formula & space group & theory & ε_2^inter(3 eV) & ε_2^inter(5 eV) \\
\hline
TaRh2 & I41/amd, tetragonal & DFT (r2SCAN) & 28 & 13 \\